First-principles data

When Ta₃W₂Mo (P4/mmm) is calculated with LDA (remark: doubtful: it includes the strain energy of another functional's geometry), the formation energy per atom is -0.11 eV/atom.
We ran optB86b-vdW on Ca₂CuAuO₄ (P4/mmm) (remark: doubtful: it includes the strain energy of another functional's geometry) and found that its formation energy per atom is -1.77 eV/atom.
We ran r2SCAN on Cs3Cl2Br (P-3m1) and found that its formation energy per atom is -2.19 eV/atom.
We ran AM05 on calcium ferrate(VI) (CaFeO₄) (I4₁/a) (remark: doubtful: it includes the strain energy of another functional's geometry) and found that its formation energy per atom is -1.64 eV/atom.